Within r²SCAN+rVV10, a neutral Mg atom on In's site in clean InP (110) (1.47 nm² cell) is found to have a mean Mg–host bond length ⟨d⟩ at a site in the outermost atomic layer of 2.49 Å, an average Mg–host bond length for Mg in the second atomic layer of 2.55 Å, an average bond length between Mg in the third atomic layer and its host neighbors of 2.52 Å, a mean length of the Mg atom's bonds to the host in the fourth atomic layer of 2.52 Å and a mean distance from magnesium in the sixth atomic layer to its bonded host neighbours of 2.52 Å.